Relaxed structures from a DFT study of Sb on Al's site at the Sb core of the 90° Shockley partial in AlSb (F-43m)

They can include metastable forms and reference structures, such as a clean host or a free molecule. Learned potentials proposed many of the starting structures, and made any amorphous part.

The defect in the dipole's cell (Al287Sb289, charge +2), relaxed in r2SCAN:
576
Lattice="21.3824 -21.4636 0.0156 23.9224 21.4636 -0.0279 0 0 17.4789" pbc="T T T"
Al 24.736 -17.425 0.012
Sb 24.625 -14.753 0.007
Sb 11.955 -11.165 0.015
Sb 19.555 -11.178 0.005
Sb 27.086 -11.155 0.004
Al 22.083 -10.284 0.006
Sb 22.128 -7.603 0.008
Sb 29.619 -7.625 0.008
Al 32.132 -6.776 0.031
Al 9.379 -6.669 0.012
Al 17.098 -6.696 0.001
Al 24.653 -6.702 0.007
Sb 39.537 -4.214 0.035
Sb 32.192 -4.101 0.034
Sb 9.288 -3.984 0.015
Sb 17.227 -4.018 -0.001
Sb 24.788 -4.022 0.006
Al 4.18 -3.118 0.009
Al 19.795 -3.133 0.004
Al 27.315 -3.111 0.002
Sb 20.156 -0.471 0.002
Al 1.237 0.461 0.012
Sb 23.02 3.122 -0.001
Sb 15.622 3.259 0
Al 25.554 4.043 -0.002
Al 18.124 4.075 0.003
Sb 18.199 6.727 0.011
Sb 25.684 6.717 -0.001
Sb 33.296 6.72 0.037
Al 20.704 7.602 0.003
Al 28.217 7.613 0.002
Al 35.857 7.59 -0.008
Sb 13.212 10.246 -0.005
Sb 20.733 10.266 0.011
Sb 28.264 10.294 -0.002
Al 15.722 11.096 0.036
Al 23.233 11.18 -0.003
Al 30.793 11.196 0.01
Sb 23.197 13.857 -0.005
Sb 30.774 13.882 -0.007
Al 18.213 14.601 0.015
Al 25.705 14.761 -0.011
Sb 25.591 17.438 -0.02
Al 20.577 18.297 -0.008
Sb 3.798 -0.449 0.073
Al 8.653 0.463 0.076
Al 33.234 4.029 0.055
Sb 15.705 13.751 0.085
Al 34.731 -3.414 0.263
Al 15.105 0.669 0.292
Sb 35.288 -0.861 0.912
Al 12.72 0.67 1.435
Sb 13.324 -3.895 2.028
Sb 37.965 -0.729 1.981
Al 13.264 -6.605 2.119
Sb 31.346 -0.503 2.134
Al 26.469 0.47 2.114
Sb 11.929 3.172 2.068
Al 7.054 4.091 2.142
Al 9.468 7.633 2.129
Sb 18.46 -18.328 2.173
Al 20.978 -17.419 2.185
Sb 20.86 -14.748 2.187
Sb 28.356 -14.717 2.173
Al 15.742 -13.895 2.186
Al 23.373 -13.852 2.188
Sb 15.746 -11.19 2.182
Sb 23.339 -11.179 2.188
Sb 30.826 -11.181 2.176
Al 33.346 -10.367 2.192
Al 18.287 -10.285 2.192
Al 25.848 -10.276 2.192
Al 10.693 -10.23 2.205
Sb 33.342 -7.721 2.199
Sb 18.335 -7.595 2.2
Sb 25.883 -7.604 2.191
Sb 10.711 -7.516 2.194
Al 20.879 -6.708 2.194
Al 28.395 -6.723 2.189
Sb 5.495 -3.989 2.201
Sb 21.016 -4.027 2.201
Sb 28.499 -4.045 2.186
Al 38.301 -3.373 2.218
Al 31.011 -3.18 2.212
Al 8.022 -3.053 2.237
Al 15.965 -3.083 2.164
Al 23.561 -3.117 2.187
Sb 23.91 -0.451 2.168
Al 5.093 0.474 2.24
Al 19.024 0.453 2.213
Al 42.813 0.475 2.161
Sb 4.597 3.124 2.179
Sb 19.288 3.119 2.191
Sb 26.82 3.134 2.172
Al 37.166 3.876 2.167
Al 21.803 4.024 2.188
Al 29.391 4.017 2.182
Al 14.379 4.149 2.161
Sb 37.124 6.602 2.16
Sb 21.925 6.695 2.189
Sb 29.493 6.705 2.182
Sb 14.445 6.787 2.193
Al 16.963 7.595 2.199
Al 24.437 7.613 2.185
Al 32.04 7.605 2.231
Sb 16.977 10.248 2.219
Sb 24.484 10.291 2.185
Sb 32.081 10.305 2.198
Al 19.481 11.127 2.203
Al 27.003 11.197 2.182
Sb 19.453 13.788 2.216
Sb 26.982 13.879 2.177
Al 21.935 14.73 2.185
Al 29.504 14.791 2.18
Sb 21.823 17.404 2.18
Al 24.306 18.328 2.167
Sb 23.957 21.001 2.168
Al 35.852 -6.919 2.326
Sb 16.513 -0.453 2.264
Sb 34.512 3.038 2.252
Sb 7.697 -0.38 2.405
Sb 35.836 -4.274 2.484
Al 33.787 0.461 2.67
Sb 12.766 -0.407 3.976
Sb 14.51 -7.525 4.337
Al 12.15 -3.017 4.267
Sb 27.593 -0.455 4.335
Sb 41.519 -0.471 4.287
Al 38.937 0.444 4.261
Al 30.099 0.464 4.265
Sb 15.552 3.122 4.324
Sb 38.553 3.102 4.341
Al 41.095 4.027 4.332
Al 10.733 4.128 4.281
Sb 10.715 6.779 4.305
Sb 22.239 -18.329 4.372
Al 24.738 -17.42 4.375
Sb 17.058 -14.758 4.366
Sb 24.62 -14.754 4.374
Al 19.588 -13.86 4.371
Al 27.118 -13.857 4.372
Sb 11.958 -11.189 4.377
Sb 19.563 -11.181 4.371
Sb 27.074 -11.194 4.373
Al 22.088 -10.288 4.373
Al 29.579 -10.325 4.364
Al 14.486 -10.237 4.358
Sb 29.579 -7.671 4.373
Sb 22.133 -7.61 4.373
Al 32.1 -6.894 4.383
Al 17.075 -6.667 4.381
Al 24.653 -6.705 4.373
Al 9.454 -6.552 4.384
Sb 32.1 -4.257 4.373
Sb 39.515 -4.136 4.436
Sb 17.174 -3.976 4.393
Sb 24.782 -4.029 4.369
Sb 9.481 -3.818 4.387
Al 4.155 -3.125 4.375
Al 19.766 -3.116 4.382
Al 27.304 -3.127 4.368
Sb 3.794 -0.455 4.374
Sb 20.14 -0.453 4.443
Al 15.273 0.447 4.429
Al 1.262 0.474 4.356
Al 22.705 0.453 4.386
Sb 23.033 3.117 4.368
Sb 30.657 3.099 4.379
Sb 8.236 3.257 4.355
Al 18.058 4.011 4.37
Al 25.568 4.036 4.359
Sb 33.315 6.642 4.417
Sb 18.168 6.679 4.383
Sb 25.696 6.717 4.363
Al 13.212 7.642 4.375
Al 20.678 7.569 4.374
Al 28.229 7.624 4.361
Al 35.867 7.558 4.355
Sb 20.721 10.237 4.381
Sb 13.208 10.286 4.383
Sb 28.288 10.314 4.361
Al 15.735 11.084 4.418
Al 23.219 11.167 4.37
Al 30.819 11.241 4.371
Sb 23.189 13.842 4.369
Sb 30.836 13.945 4.358
Al 18.204 14.661 4.403
Al 25.694 14.75 4.359
Sb 25.575 17.426 4.352
Al 20.569 18.324 4.357
Al 33.286 3.931 4.464
Sb 15.73 13.728 4.477
Al 34.522 -3.309 4.624
Al 8.801 0.672 4.66
Sb 34.014 -0.681 5.153
Al 11.182 0.666 5.812
Sb 31.356 -0.663 6.324
Sb 11.91 3.173 6.449
Sb 15.768 -11.153 6.54
Sb 30.831 -11.176 6.549
Al 13.26 -6.608 6.541
Sb 5.474 -4.01 6.55
Sb 13.317 -3.895 6.534
Al 30.964 -3.296 6.546
Sb 37.913 -0.521 6.487
Al 26.458 0.482 6.544
Al 42.793 0.466 6.469
Sb 4.591 3.143 6.55
Sb 26.811 3.144 6.548
Al 21.789 4.006 6.547
Al 29.373 4.037 6.538
Al 14.403 4.05 6.517
Sb 14.432 6.712 6.542
Sb 29.486 6.719 6.548
Sb 37.187 6.701 6.542
Al 9.476 7.631 6.505
Al 24.432 7.601 6.545
Sb 24.481 10.279 6.549
Al 26.998 11.185 6.542
Sb 26.975 13.866 6.539
Al 29.492 14.777 6.531
Sb 21.823 17.418 6.542
Al 24.309 18.339 6.536
Sb 23.97 21.016 6.507
Sb 18.455 -18.333 6.552
Al 20.974 -17.426 6.56
Sb 20.853 -14.753 6.561
Sb 28.358 -14.709 6.572
Al 23.368 -13.861 6.562
Al 15.792 -13.842 6.552
Sb 23.331 -11.187 6.562
Al 18.308 -10.271 6.555
Al 25.84 -10.289 6.556
Al 33.342 -10.329 6.583
Al 10.695 -10.242 6.561
Sb 33.338 -7.678 6.594
Sb 18.352 -7.59 6.551
Sb 25.866 -7.621 6.561
Sb 10.711 -7.528 6.561
Al 28.379 -6.758 6.561
Al 20.893 -6.706 6.557
Sb 28.451 -4.093 6.562
Sb 21.029 -4.03 6.554
Al 38.235 -3.204 6.578
Al 7.996 -3.077 6.554
Al 15.931 -3.054 6.6
Al 23.574 -3.121 6.558
Sb 23.93 -0.457 6.564
Al 18.84 0.449 6.619
Al 4.915 0.48 6.586
Sb 19.264 3.103 6.556
Al 37.274 4.016 6.563
Al 7.063 4.099 6.568
Sb 21.919 6.679 6.553
Al 16.943 7.57 6.571
Al 32.037 7.602 6.571
Sb 16.972 10.227 6.6
Sb 32.081 10.302 6.551
Al 19.476 11.116 6.564
Sb 19.458 13.779 6.568
Al 21.935 14.739 6.552
Al 35.845 -6.851 6.655
Sb 35.815 -4.195 6.743
Sb 7.419 -0.447 6.662
Sb 34.734 3.09 6.666
Sb 16.226 -0.382 6.768
Al 35.483 0.508 7.028
Sb 11.147 -0.437 8.338
Al 11.816 -3.046 8.628
Al 39.166 0.449 8.61
Al 30.366 0.468 8.628
Al 10.741 4.114 8.643
Sb 22.24 -18.331 8.747
Sb 17.063 -14.745 8.744
Sb 24.628 -14.748 8.747
Al 19.592 -13.848 8.748
Al 27.116 -13.81 8.744
Sb 19.562 -11.168 8.746
Sb 27.091 -11.149 8.744
Al 14.496 -10.263 8.73
Al 22.089 -10.277 8.746
Al 29.604 -10.279 8.734
Sb 14.542 -7.568 8.706
Sb 22.132 -7.598 8.749
Sb 29.629 -7.611 8.748
Al 9.38 -6.668 8.746
Al 17.098 -6.697 8.74
Al 24.657 -6.699 8.748
Sb 39.495 -4.145 8.729
Sb 17.227 -4.019 8.739
Sb 24.793 -4.019 8.749
Al 4.185 -3.114 8.749
Al 19.796 -3.134 8.744
Al 27.322 -3.111 8.745
Sb 20.159 -0.472 8.741
Sb 41.672 -0.472 8.685
Sb 27.772 -0.45 8.669
Al 1.247 0.468 8.75
Al 22.691 0.456 8.728
Sb 8.293 3.14 8.726
Sb 23.018 3.119 8.734
Sb 30.685 3.127 8.7
Sb 38.575 3.087 8.745
Sb 15.62 3.258 8.739
Al 25.549 4.042 8.725
Al 41.102 4.039 8.725
Al 18.123 4.071 8.742
Sb 25.68 6.716 8.732
Sb 33.316 6.672 8.749
Sb 10.708 6.764 8.687
Al 13.217 7.606 8.726
Al 20.705 7.596 8.739
Al 28.211 7.614 8.728
Al 35.866 7.58 8.727
Sb 13.214 10.256 8.736
Sb 20.738 10.258 8.744
Sb 28.262 10.296 8.729
Al 23.235 11.181 8.735
Al 30.787 11.21 8.722
Sb 23.203 13.857 8.733
Sb 30.772 13.892 8.72
Al 18.197 14.656 8.736
Al 25.709 14.762 8.727
Sb 25.597 17.44 8.718
Al 20.562 18.31 8.725
Al 24.738 -17.421 8.753
Sb 11.957 -11.172 8.751
Al 32.14 -6.748 8.771
Sb 32.204 -4.068 8.773
Sb 9.289 -3.983 8.754
Sb 3.806 -0.445 8.813
Al 8.654 0.467 8.821
Al 33.29 3.966 8.787
Sb 18.2 6.722 8.752
Al 15.722 11.115 8.778
Sb 15.7 13.776 8.828
Al 34.722 -3.263 8.979
Al 15.105 0.668 9.03
Sb 35.269 -0.648 9.5
Al 12.72 0.67 10.179
Sb 37.921 -0.682 10.678
Sb 13.325 -3.893 10.767
Sb 11.929 3.173 10.808
Sb 18.472 -18.324 10.933
Al 20.987 -17.416 10.935
Sb 20.865 -14.744 10.93
Sb 28.359 -14.713 10.913
Al 15.748 -13.886 10.929
Al 23.377 -13.848 10.93
Sb 15.749 -11.182 10.924
Sb 23.343 -11.175 10.928
Sb 30.83 -11.172 10.915
Al 33.349 -10.353 10.932
Al 18.29 -10.281 10.933
Al 25.852 -10.271 10.932
Al 10.693 -10.22 10.934
Sb 33.343 -7.703 10.939
Sb 18.337 -7.592 10.94
Sb 25.889 -7.599 10.931
Sb 10.712 -7.509 10.93
Al 20.882 -6.706 10.935
Al 28.403 -6.714 10.929
Al 13.266 -6.602 10.856
Sb 5.497 -3.989 10.941
Sb 21.018 -4.025 10.941
Sb 28.512 -4.036 10.932
Al 38.278 -3.328 10.933
Al 15.966 -3.082 10.902
Al 23.564 -3.115 10.929
Sb 31.371 -0.487 10.892
Sb 23.915 -0.449 10.91
Al 26.477 0.47 10.852
Al 42.818 0.479 10.882
Sb 4.599 3.126 10.921
Sb 19.29 3.117 10.93
Sb 26.81 3.136 10.898
Al 37.171 3.901 10.929
Al 21.804 4.023 10.925
Al 29.374 4.024 10.89
Al 7.056 4.095 10.884
Al 14.38 4.149 10.901
Sb 37.128 6.621 10.909
Sb 21.927 6.693 10.926
Sb 29.488 6.713 10.903
Sb 14.446 6.788 10.931
Al 9.47 7.64 10.87
Al 16.964 7.596 10.936
Al 24.438 7.613 10.921
Al 32.023 7.647 10.902
Sb 24.486 10.291 10.922
Sb 32.074 10.337 10.903
Al 19.483 11.127 10.925
Al 27.005 11.198 10.916
Sb 19.456 13.788 10.915
Sb 26.984 13.88 10.915
Al 21.936 14.732 10.918
Al 29.506 14.791 10.915
Sb 21.821 17.407 10.905
Al 24.306 18.328 10.9
Sb 23.96 21.002 10.9
Al 31.026 -3.166 10.957
Al 8.024 -3.052 10.976
Sb 16.515 -0.453 11.001
Al 5.095 0.475 10.984
Al 19.026 0.452 10.95
Sb 34.504 3.101 11.042
Sb 16.978 10.25 10.953
Al 35.84 -6.86 11.055
Sb 7.698 -0.379 11.147
Sb 35.808 -4.202 11.189
Al 33.809 0.524 11.403
Sb 12.773 -0.407 12.716
Al 12.152 -3.016 13.006
Sb 41.518 -0.473 13.003
Al 38.928 0.433 12.972
Al 30.11 0.487 13.008
Al 10.732 4.127 13.021
Sb 10.715 6.778 13.043
Sb 22.246 -18.33 13.118
Al 24.743 -17.418 13.119
Sb 17.052 -14.766 13.109
Sb 24.623 -14.751 13.115
Al 19.583 -13.865 13.112
Al 27.121 -13.852 13.112
Sb 11.958 -11.162 13.114
Sb 19.561 -11.184 13.112
Sb 27.08 -11.186 13.113
Al 22.088 -10.288 13.113
Al 29.585 -10.314 13.104
Al 14.488 -10.225 13.098
Sb 29.591 -7.656 13.114
Sb 22.135 -7.61 13.113
Sb 14.513 -7.515 13.077
Al 32.112 -6.871 13.127
Al 17.077 -6.662 13.121
Al 24.655 -6.702 13.113
Al 9.454 -6.55 13.122
Sb 32.132 -4.224 13.124
Sb 39.534 -4.185 13.105
Sb 17.175 -3.972 13.133
Sb 24.787 -4.026 13.111
Sb 9.481 -3.816 13.127
Al 4.155 -3.13 13.115
Al 19.766 -3.113 13.121
Al 27.31 -3.12 13.11
Sb 3.79 -0.459 13.114
Sb 27.604 -0.446 13.079
Al 1.258 0.471 13.095
Al 22.703 0.455 13.123
Sb 15.555 3.122 13.063
Sb 23.032 3.12 13.107
Sb 30.607 3.135 13.1
Sb 38.517 3.088 13.113
Sb 8.236 3.256 13.095
Al 18.06 4.011 13.108
Al 25.567 4.04 13.092
Al 41.072 4.015 13.084
Al 33.16 4.121 13.12
Sb 18.171 6.679 13.119
Sb 25.698 6.72 13.099
Sb 33.273 6.788 13.106
Al 13.212 7.64 13.112
Al 20.68 7.572 13.11
Al 28.231 7.627 13.092
Al 35.859 7.594 13.089
Sb 20.721 10.24 13.11
Sb 13.207 10.285 13.118
Sb 28.288 10.317 13.097
Al 15.731 11.091 13.146
Al 23.221 11.165 13.107
Al 30.82 11.242 13.101
Sb 23.188 13.842 13.104
Sb 30.837 13.946 13.095
Al 18.214 14.624 13.109
Al 25.694 14.748 13.097
Sb 25.573 17.424 13.088
Al 20.569 18.32 13.083
Sb 20.139 -0.451 13.182
Al 15.276 0.447 13.168
Sb 15.723 13.737 13.191
Al 34.568 -3.293 13.392
Al 8.804 0.671 13.404
Sb 34.024 -0.642 13.912
Al 11.182 0.665 14.546
Sb 31.363 -0.634 15.084
Sb 38.127 -0.74 15.192
Al 42.777 0.453 15.205
Sb 11.911 3.17 15.188
Al 9.475 7.627 15.243
Sb 23.96 21.012 15.244
Sb 18.448 -18.344 15.291
Al 20.969 -17.431 15.3
Sb 20.85 -14.757 15.3
Sb 28.357 -14.711 15.311
Al 23.366 -13.862 15.301
Al 15.783 -13.838 15.29
Sb 23.33 -11.188 15.301
Sb 30.83 -11.18 15.288
Sb 15.766 -11.148 15.279
Al 18.306 -10.271 15.294
Al 25.84 -10.287 15.295
Al 33.341 -10.339 15.32
Al 10.693 -10.231 15.304
Sb 33.339 -7.689 15.332
Sb 18.351 -7.589 15.291
Sb 25.869 -7.618 15.3
Sb 10.71 -7.519 15.303
Al 28.383 -6.752 15.301
Al 20.892 -6.705 15.296
Al 13.261 -6.604 15.282
Sb 28.462 -4.084 15.303
Sb 5.473 -4.019 15.291
Sb 21.027 -4.029 15.293
Sb 13.317 -3.892 15.274
Al 38.33 -3.379 15.316
Al 30.977 -3.279 15.291
Al 7.993 -3.077 15.294
Al 15.931 -3.051 15.34
Al 23.571 -3.12 15.296
Sb 23.924 -0.455 15.302
Al 4.91 0.475 15.327
Al 26.449 0.488 15.279
Sb 4.594 3.14 15.291
Sb 19.268 3.106 15.296
Sb 26.797 3.15 15.289
Sb 34.514 3.384 15.284
Al 14.405 4.048 15.256
Al 21.793 4.011 15.289
Al 37.153 4.038 15.282
Al 7.063 4.097 15.308
Al 29.35 4.055 15.28
Sb 14.433 6.709 15.279
Sb 21.921 6.686 15.294
Sb 29.48 6.733 15.289
Sb 37.171 6.723 15.277
Al 16.943 7.571 15.305
Al 24.437 7.601 15.286
Al 32.023 7.636 15.321
Sb 16.971 10.229 15.328
Sb 24.482 10.279 15.29
Sb 32.074 10.328 15.298
Al 19.478 11.11 15.299
Al 27.001 11.182 15.285
Sb 19.458 13.77 15.298
Sb 26.973 13.863 15.281
Al 21.933 14.734 15.288
Al 29.495 14.766 15.276
Sb 21.819 17.413 15.274
Al 24.305 18.336 15.272
Al 35.851 -6.882 15.388
Sb 7.412 -0.449 15.398
Al 18.84 0.452 15.359
Sb 35.854 -4.231 15.486
Sb 16.227 -0.379 15.508
Sb 35.652 0.66 15.882
Sb 11.147 -0.437 17.073
Sb 14.541 -7.565 17.446
Al 11.815 -3.045 17.368
Sb 41.681 -0.483 17.44
Sb 27.757 -0.447 17.403
Al 39.164 0.398 17.353
Al 30.343 0.486 17.38
Sb 38.514 3.043 17.433
Sb 30.655 3.144 17.445
Al 41.058 4.014 17.445
Al 10.741 4.11 17.381
Sb 10.707 6.759 17.425
Sb 22.238 -18.336 17.484
Sb 17.047 -14.764 17.477
Al 19.579 -13.861 17.485
Al 27.112 -13.816 17.483
Al 14.495 -10.261 17.47
Al 29.598 -10.29 17.473
Al 22.688 0.459 17.467
Sb 8.293 3.136 17.464
Al 13.216 7.598 17.463
